GeCSi$_{2}$O$_{8}$ (space group #143) by DFT-PBE (remark: doubtful: the cell and its end members may not have kept one structure) => energy of mixing from GeSiO4 and CSiO4 in the P321 structure -64.72 meV/atom